Calculated properties

[r²SCAN] NaSrCuS₂ (P2/c, monoclinic): V/N = 23.5 Å3/atom
[r2SCAN+rVV10] Cu₆TaNbTe₈ (P4̄m2, tetragonal): elastic constant C11 = 71.8 GPa, elastic constant C12 = 20.9 GPa, elastic constant C13 = 21.9 GPa, elastic constant C33 = 70.9 GPa, elastic constant C44 = 25.5 GPa, elastic constant C66 = 24.5 GPa
[r2SCAN+rVV10] Na₄LiPa₃Se₈ (R3̄m, rhombohedral): computed SOC-corrected band gap = 0.00 eV
[r²SCAN] MgZr₂C (P6₃/mmc, hexagonal): imaginary part of the interband dielectric function at 3 eV = 10, imaginary part of the interband dielectric function at 5 eV = 9.0
[r²SCAN] RhSn₂ (I4/mcm, tetragonal): lightness (L*) = 79, color coordinate a* = -1, CIELAB b* = 8, chroma in the CIE L*a*b* colour space = 8
[r²SCAN] Li4HfS4 (C2/m): b-axis hole mass m_h,b = 0.29 m0, m_h* (⊥ ab plane) = 1.6 m0, hole effective mass along a = 3.6 m0
[r²SCAN] Sr2PdTiO6 (P21/c): DOS effective mass m_d* of the conduction band = 2.7 m0, effective conduction band density of states (300 K) = 1.1e+20 cm^-3, ΔE to next CB = 0.00 eV, effective mass of a hole (m*_h) = 3.7 m0, hole density-of-states effective mass = 11 m0, N_v at 300 K = 9e+20 cm^-3
[r2SCAN shifted to the HSE06 gap] Ca₂GeAs₂ (P2₁/c, monoclinic): computed E_onset − E_g = 0.32 eV, energy at which direct absorption first reaches 10 per micrometre = 1.65 eV, α at 589 nm (direct transitions only) = 25 per μm, ideal solar cell efficiency for a 0.5 μm thick absorber with direct absorption only = 21.2 %
[r²SCAN] La3Fe2Ru4 (P-1): DOS at the Fermi level = 0.86 per eV per atom
[r2SCAN+rVV10] Cs₂PoI₄ (I4/mmm, tetragonal): principal component of the electric field gradient at the cesium site = -0.48 ×10²¹ V/m², η_Q(Cs) = 0.00, Cs quadrupolar coupling magnitude = 0.040 MHz, highest Cs NQR frequency = 0.008 MHz, principal component of the electric field gradient at the polonium site = -310 ×10²¹ V/m², η_Q(Po) = 0.00
[r²SCAN] La₁₁Ni₄Ge₆ (C2/m, monoclinic): bare plasma frequency ω_pl = 1.26 eV, Fermi velocity v_F (rms) = 1.74 ×10⁵ m/s, λ × ρ_0 = 60.3 ×10⁻¹⁶ Ω m², minimum plasma energy ħω_p = 0.82 eV, maximum plasma frequency = 1.55 eV, product of resistivity and electron mean free path along the most favourable axis = 45.6 ×10⁻¹⁶ Ω m²
[r²SCAN] FrIrO₃ (P6₃/mmc, hexagonal): resistivity × MFP, worst axis = 839 ×10⁻¹⁶ Ω m²